First-principles data

With r2SCAN+U, we obtain for CoO$_{6}$Si$_{2}$Zn [#15] a net magnetization of 0.00 Bohr magnetons per atom.